Simulation summary

The reaction O-H* + GaCl3 → O-GaCl2* + HCl on non-crystalline SiO2 with 4.1 surface OH groups per square nanometer (1.45 nm² supercell, gas pressure 10 Pa) was studied in transition-state theory on ωB97M-V//r²SCAN+rVV10 (remark: r2SCAN+rVV10 missed its lab check on sticking probabilities; one patch of a glass that a learned potential made; the adsorbed and transition states count from slightly different forms of the surface; the reference surface relaxed to a lower form; the slab has a lower form), where its activation energy of the reaction from the adsorbed state, from the local Arrhenius slope at 250 °C equals 0.82 eV and its log10 of the rate constant from the adsorbed state in s⁻¹ at 250 °C equals 3.9.